First-principles data

ordered In0.75Ga0.25Te0.25Se0.75 (Cm), 2D slab, 1 layer | PBE+D3(BJ) | ⟨d_NN⟩: 2.623 Å | geometric thickness (center to center of the outermost atoms): 5.535 Å | cell parameter a: 4.023 Å | lattice constant b: 6.965 Å
Ca2NCl (R-3m), (11-20) slab, 10.9 Å film | DFT (PBEsol) | ⟨d_NN⟩: 2.426 Å | film thickness (nucleus to nucleus): 9.322 Å | closest atom–atom distance: 2.219 Å
TiRuO4 (Cmmm), (100) slab, 6.4 Å film | DFT (PBEsol) | ⟨d_NN⟩: 1.873 Å | film thickness (nucleus to nucleus): 5.890 Å | closest atom–atom distance: 1.828 Å
LaSO (Cmce), (110) slab, 8.0 Å film | DFT (PBEsol) | ⟨d_NN⟩: 2.191 Å | film thickness (nucleus to nucleus): 6.878 Å | closest atom–atom distance: 2.102 Å
ordered Hf0.5Zr0.5S0.5Se1.5 (Pm), 2D slab, 1 layer | PBE+D3(BJ) | ⟨d_NN⟩: 2.606 Å | geometric thickness (center to center of the outermost atoms): 3.211 Å | cell parameter a: 3.718 Å | lattice constant b: 6.423 Å
RuCo2 (P-3m1), (0001) slab, 18.3 Å film | DFT (PBEsol) (remark: not the ground state) | ⟨d_NN⟩: 2.471 Å | film thickness (nucleus to nucleus): 16.28 Å | closest atom–atom distance: 2.423 Å
dhcp Pd, (10-10) slab, 7.1 Å film | DFT (PBEsol) | ⟨d_NN⟩: 2.684 Å | film thickness (nucleus to nucleus): 5.685 Å | closest atom–atom distance: 2.678 Å
ordered Ba0.5Ca0.5ZrO3 (Imm2), (100) slab, 8.8 Å film | DFT (PBEsol) | ⟨d_NN⟩: 2.100 Å | film thickness (nucleus to nucleus): 7.608 Å | closest atom–atom distance: 1.903 Å